Simulation summary

1. surface reaction CH2C(C)CH2* + O* ⟶ CH2C(C)CH* + OH* on the Ru(0001) slab: optB88-vdW//rev-vdW-DF2 (remark: the same calculation in rev-vdW-DF2 missed its lab check) transition-state energy relative to the separately adsorbed reactants 1.76 eV